First-principles data

[optPBE-vdW] NbLa6O12 [R-3] (remark: doubtful: it includes the strain energy of another functional's geometry): formation energy per atom = -3.51 eV/atom
[HSE06] Ga4P3As [Cmc21], Si substituting for As, 1 in 4: substitution energy E_sub = 2.04 eV
[r2SCAN+D4] AlGa3In3As7 [P1], neutral Al(Ga) center (site 2 of 3), 28-atom supercell, elemental reference states (remark: doubtful: it includes the strain energy of another functional's geometry): formation energy E_f = -0.35 eV
[HSE06] RhKCsF6 [P3m1]: largest on-site spin moment = 0.805 μ_B
[HSE06] Cu2Ti3CrS8 [R-3m], N substituting for S (next to 1 Cu and 3 Ti), 1 in 16 (remark: not the ground state; doubtful): near-E_F spin polarization = -60.20 %, net μ_spin per cell = 5 μ_B
[mBEEF] hexagonal pentatitanium trisilicide: electronic DOS in a window of about ±0.4 eV centered on the Fermi energy = 0.640 states/eV per atom
[SCAN+rVV10] Ti3C2Si [P63/mmc], Pd substituting for Si, 1 in 8: electronic DOS in a window of about ±0.4 eV centered on the Fermi energy = 0.327 states/eV per atom
[PET-OMat-S (machine-learned potential)] Mo3BaTe3 [P63/m]: incompressibility = 44 GPa
[HSE06] Cd3BeTe4 [P-43m], Au(Be) center, 1 of 4 replaced: calculated largest energy gap near the Fermi level = 1.645 eV, calculated energy of the lowest unoccupied state relative to the highest occupied state = 0.000 eV
[HSE06] Sc3MgN [P1], As(N) center (site 2 of 2), 1 of 6 replaced: substitution energy E_sub = 2.51 eV
[HISS] Ni6YGe6 [P6/mmm], (10-11) slab, thickness t = 3.8 Å: electronic DOS in a window of about ±0.2 eV centered on the Fermi energy = 0.462 states/eV per atom
[HSE06] Zn2Cd5S7 [P1], Al(Cd) center (site 5 of 5), 1 of 10 replaced (remark: doubtful: it includes the strain energy of another functional's geometry): substitution energy E_sub = 0.40 eV
[HSE06] Al2Nb2Hf [P4/mbm], Ge(Al) center, 1 of 12 replaced: substitution energy E_sub = -1.04 eV
[r2SCAN] SnSi4C2Ge3 [Cm]: electronic DOS in a window of about ±0.4 eV centered on the Fermi energy = 0.137 states/eV per atom
[r2SCAN] RhCs4O4 [C2/m], N(O) center, 1 of 16 replaced: net μ_spin per cell = 9 μ_B, largest on-site spin moment = 1.475 μ_B
[HSE12s] Zn4AgAu2 [R-3m], (0001) slab, thickness t = 20.7 Å: calculated bandgap energy = 0.00 eV